DFT results

Ti2LaSbO6 (space group Cm, monoclinic) was studied in DFT-PBEsol, where its shortest distance from Sb to its first shell of neighbours equals 2.182 Å and its longest distance from Sb to its first shell of neighbours equals 2.182 Å.

Within DFT-PBEsol, Ge2Sb2Se2Te3 (space group Cm) (+2.4% biaxial strain in the (001) plane) (remark: doubtful) is found to have a shortest distance from Sb to its first shell of neighbours of 2.879 Å and a longest distance from Sb to its first shell of neighbours of 3.128 Å.